{"formula": "RbCuO2", "sg": "Cmcm", "xc": "r2SCAN", "net magnetic moment μ [μ_B/atom]": 0.00}
{"formula": "zincblende thallium antimonide", "xc": "r2SCAN", "net magnetic moment μ [μ_B/atom]": 0.00}
{"formula": "CoFeF₆", "sg": "P2₁/c, monoclinic", "xc": "r2SCAN+U", "net magnetic moment μ [μ_B/atom]": 0.12}
{"formula": "NaYTeSe", "sg": "P3m1", "xc": "r2SCAN+rVV10", "net magnetic moment μ [μ_B/atom]": 0.00}
{"formula": "Fe2VAl", "sg": "P4/mmm", "xc": "PBEsol", "net magnetic moment μ [μ_B/atom]": 0.00}
{"formula": "K₃Lu₅O₉", "sg": "P3̄1m, trigonal", "xc": "HSE06", "net magnetic moment μ [μ_B/atom]": 0.00}
{"formula": "Na₂ZnSn₅", "sg": "C2, monoclinic", "xc": "r2SCAN", "net magnetic moment μ [μ_B/atom]": 0.00}
{"formula": "lithium tetrathiophosphate", "sg": "I4̄3m, cubic", "xc": "PBE", "net magnetic moment μ [μ_B/atom]": 0.00}
{"formula": "Fe3O4", "sg": "Cmmm", "xc": "r2SCAN", "net magnetic moment μ [μ_B/atom]": 0.00, "experimental value": "Fe3O4 (Fd-3m): saturation moment per atom 0.586 μB (approximate)"}
{"formula": "Bi₂Hg₃S₂Cl₈", "sg": "C2/m, monoclinic", "xc": "PBE", "net magnetic moment μ [μ_B/atom]": 0.00}
{"formula": "MgTiNbSn", "sg": "Pmmm", "xc": "r2SCAN", "net magnetic moment μ [μ_B/atom]": 0.00}
{"formula": "KAuTe", "sg": "Ibam", "xc": "r2SCAN", "net magnetic moment μ [μ_B/atom]": 0.00}